Computed values

When the surface reaction C₂H₄_ads → CH₂CH_ads + H_ads on single-crystal Ru(0001) is calculated with rev-vdW-DF2 (remark: not checked against measurements), the reaction energy (each species adsorbed separately) is -0.31 eV.
We ran optB88-vdW//rev-vdW-DF2 on the reaction CHOH* → COH* + H* on Si-terminated TaSi2(10-12) (remark: not checked against measurements; the surface itself rearranges) and found that its reaction energy (each species adsorbed separately) is 0.06 eV.
We ran rev-vdW-DF2 on the reaction AlH(N(CH3)2)* → Al(N(CH3)2)* + H* on Al-terminated Al3Ta(110) (remark: this method puts whole depositions too far uphill) and found that its reaction energy (each species adsorbed separately) is 0.77 eV.
When the reaction N-H* + butanal → N-(butanal·H)* on OH/NH-covered β-Si₃N₄(0001), with 6.0 OH nm⁻² and 6.0 NH nm⁻² (lateral cell area: 1.50 nm²) is calculated with HSE06-D3(BJ)//r2SCAN+rVV10 (remark: not checked against measurements; the slab has a lower form), the reaction energy (from the separated reactants to the adsorbed products, with the surface annealed) is 0.76 eV.
When the reaction CpH* → (Cp)* + H* on Si-terminated IrSi(011) (axes b < a < c) is calculated with RPBE//rev-vdW-DF2 (remark: not checked against measurements), the reaction energy (each species adsorbed separately) is 0.34 eV.
When the reaction P=O + H2O → P(OH)-OH of one molecule with one P=O bond in P-doped amorphous SiO2 (PSG) with eight Si atoms for every P atom (simulation cell Si₃₂P₄O₇₄) (minimum from a search over such bonds) is calculated with r2SCAN+rVV10 (remark: this method missed its lab check on reaction energies; the glass is a bond-switching model), the reaction energy (from the free gas and the empty glass, negative if favourable) is -0.16 eV.
We ran rev-vdW-DF2 on the reaction MoCp(CO)2(NO)* + O* → MoCp(CO)(NO)* + CO2* on Mo(110) (remark: this method puts whole depositions too far uphill) and found that its reaction energy (each species adsorbed separately) is 1.43 eV.
We ran r2SCAN+rVV10//rev-vdW-DF2 on the surface reaction SiH₂OH_ads → SiHOH_ads + H_ads on single-crystal W(110) (remark: not checked against measurements) and found that its reaction energy (each species adsorbed separately) is -0.48 eV.